DFT results

rhombohedral CuSiSr2 (R3m, No. 160) was studied in r²SCAN+rVV10, where its bulk modulus B0 equals 26 GPa. cubic Cu2Na (Fd-3m, No. 227) was studied in r2SCAN meta-GGA, where its bulk modulus B0 equals 70 GPa. Within r²SCAN+rVV10, rhombohedral Pb2SeTe (R-3m, No. 166) is found to have a bulk modulus B0 of 49 GPa. CuGaS2 (Pca21) was studied in r2SCAN meta-GGA, where its bulk modulus B0 equals 85 GPa. In the lab, CuGaS2 (chalcopyrite, I-42d) shows a bulk modulus of 96 GPa. Within r2SCAN meta-GGA, monoclinic BaCrO6Te (C2, No. 5) is found to have a bulk modulus B0 of 99 GPa. ZnGeN2 (Pmc21) was studied in r2SCAN meta-GGA, where its bulk modulus B0 equals 187 GPa. tetragonal Be5STe4 (I-4m2, No. 119) was studied in r²SCAN+rVV10, where its bulk modulus B0 equals 66 GPa. Within r2SCAN meta-GGA, Ca2NiO4 (Pbam) is found to have a bulk modulus B0 of 125 GPa. Within r2SCAN meta-GGA, rhombohedral CoGeNiSbZr2 (R3m, No. 160) is found to have a bulk modulus B0 of 147 GPa. Within r2SCAN meta-GGA, orthorhombic AlCaSi2Y (Pnma, No. 62) is found to have a bulk modulus B0 of 78 GPa. Within DFT (PBEsol), rhombohedral Al6Cu3Sr2Zn8 (R-3m, No. 166) is found to have a bulk modulus B0 of 84 GPa. orthorhombic InSn4Sr (Immm, No. 71) was studied in r2SCAN meta-GGA, where its bulk modulus B0 equals 39 GPa. Within r2SCAN meta-GGA, NaCuAl2Te4 (C2/m) is found to have a bulk modulus B0 of 23 GPa. Within r²SCAN+rVV10, rhombohedral ClCu3K2S2 (R-3m, No. 166) is found to have a bulk modulus B0 of 19 GPa. Within r²SCAN+rVV10, alpha-F2Pb (Pnma, No. 62) is found to have a bulk modulus B0 of 60 GPa. Experiment gives it a bulk modulus of 66 GPa (PbCl2 type). monoclinic NdO4Sr3 (P2/c, No. 13) was studied in r²SCAN+rVV10, where its bulk modulus B0 equals 110 GPa. Li3Mn5Ni5Ge5 (I-4m2) was studied in r2SCAN meta-GGA, where its bulk modulus B0 equals 111 GPa. Within r2SCAN meta-GGA, Nb2ON2F (Fmmm) is found to have a bulk modulus B0 of 167 GPa. tetragonal BaNa2O (I4/mmm, No. 139) was studied in r2SCAN meta-GGA, where its bulk modulus B0 equals 17 GPa. rhombohedral AlBiScTe3 (R-3m, No. 166) was studied in r²SCAN+D4, where its bulk modulus B0 equals 23 GPa. monoclinic Ga4Hf5O16 (C2/m, No. 12) was studied in r2SCAN meta-GGA, where its bulk modulus B0 equals 182 GPa. CaBi2O4 (C2/m) was studied in r²SCAN+rVV10, where its bulk modulus B0 equals 56 GPa. monoclinic CNTi3 (C2/m, No. 12) was studied in r2SCAN meta-GGA, where its bulk modulus B0 equals 197 GPa. Within r2SCAN meta-GGA, hexagonal Bi4CsGeTi3 (P6/mmm, No. 191) is found to have a bulk modulus B0 of 28 GPa.